| crystal | case | method | remark | net s spin on the atom (in its PAW sphere) [electrons] | net p spin on the atom (in its PAW sphere) [electrons] | net d spin on the atom (in its PAW sphere) [electrons] |
|---|---|---|---|---|---|---|
| amorphous InGaZnO4 (cooled at 270 K/ps) | In atom (neighbours O at 2.16, 2.23, 2.25, 2.32 and 2.34 Å; nearest metal Ga at 2.97 Å; 2.08 Å from the defect) with the most spin in its sphere at an O vacancy (charge +1; the missing O was bonded to 3 In and 1 Ga; nearest metals In at 2.1 Å, In at 2.3 Å, Ga at 2.7 Å, In at 2.8 Å and In at 3.6 Å) | LAK on r2SCAN geometries | a learned potential made the glass; it may ionize in a larger cell; this form is never the stable one in HSE06 | 0.178 | 0.080 | -0.004 |